First-principles data

## ZrTiSb2O (#12)
HISS+SOC results
calculated band gap: 0.00 eV